Calculated properties

Compound, Symmetry, Case, Method, Remark, Result
W, #229, "Ni_W at the 71° mixed 1/2⟨111⟩ dislocation, b = 1/2⟨111⟩, line direction ⟨111⟩, slip plane (110), defect spacing of 8.2 Å along the line", r²SCAN on PBEsol geometries, this method missed its lab check, "Eb to the dislocation, positive if attractive 1.66 eV"
Si, #227, "Ni_Si at a Lomer edge dislocation, Burgers vector 1/2⟨110⟩, line along ⟨110⟩, glide plane (001), core structure: 5/7 ring, one defect per 15.4 Å of line", HSE06 on r²SCAN geometries, the same calculation in r2SCAN missed its lab check; the crystal between the cell's cores is strongly sheared, "Eb to the dislocation (Eb > 0 attractive), EF − E_VBM = 0.23 eV 1.17 eV; Eb to the dislocation (Eb > 0 attractive), EF − E_VBM = 0.93 eV 1.15 eV"
GaAs, #216, "Mg_Ga substitutional defect in the Ga core of a 60° full dislocation, Burgers vector 1/2⟨110⟩, line along ⟨110⟩, glide plane (111), core structure: glide set, with a 5/7 ring and a single period, one defect per 16.0 Å of line", dielectric-dependent r²SCAN hybrid on r²SCAN geometries, "the same calculation in r2SCAN missed its lab check in Si; includes the potential of a charged line, which depends on the cell", "defect–dislocation binding energy for q = -1, positive for attraction 0.70 eV"
SiC, #186, "interstitial H at the Si core of the Frank partial of vacancy type, 4H polytype, b = 1/4[0001], line direction ⟨11-20⟩, fault plane (0001), lowest-energy core found, one defect every 12.3 Å along the line", r²SCAN, this method missed its lab check in Si, "defect–dislocation binding energy for q = +1, positive for attraction 1.85 eV; defect–dislocation binding energy for q = 0, positive for attraction 2.50 eV; defect–dislocation binding energy for q = -1, positive for attraction 1.86 eV"
Mo, #229, "Pt_Mo at the 1/2⟨111⟩ screw dislocation, b = 1/2⟨111⟩, ξ ∥ ⟨111⟩, defect repeated periodically every 8.1 Å along the line", r²SCAN on PBEsol geometries, this method missed its lab check in other metals, "Eb to the dislocation, positive if attractive 1.04 eV"
GaN, #186, "phosphorus on the nitrogen sublattice at a threading mixed dislocation with b = 1/3⟨11-23⟩, 1/3⟨11-23⟩ dislocation on (1-100), line parallel to [0001], energetically preferred core among those found, defect–defect distance along the line 10.4 Å", HSE06 on r²SCAN geometries, "the same calculation in r2SCAN missed its lab check in Si; the core shifts or is rebuilt, so it depends on the defects' spacing; may not be converged with the cell's size", "defect–dislocation binding energy for q = 0, positive for attraction 3.17 eV"
Ir, #225, "Ir monovacancy at a 90° (edge) 1/2⟨110⟩ dislocation, b = 1/2⟨110⟩, line direction ⟨112⟩, slip plane (111), defect spacing of 9.4 Å along the line", RPBE on PBEsol geometries, the same calculation in r2SCAN missed its lab check in other metals, "Eb to the dislocation, positive if attractive 0.86 eV"
Ru, #194, "interstitial hydrogen at the prism-plane ⟨a⟩-type edge dislocation, Burgers vector b = 1/3⟨11-20⟩, dislocation line ∥ [0001], glide plane (1-100), defect spacing along the line 8.5 Å", r²SCAN on PBEsol geometries, this method missed its lab check in other metals, "Eb to the dislocation, positive if attractive 0.41 eV"
Ge, Fd-3m, "interstitial H at the perfect screw dislocation, Burgers vector 1/2⟨110⟩, line along ⟨110⟩, core structure: glide set, reconstructed with a double period, one defect per 16.1 Å of line", r²SCAN, this method missed its lab check in Si, "defect–dislocation binding energy for q = +1, positive for attraction 0.78 eV; defect–dislocation binding energy for q = -1, positive for attraction 1.03 eV"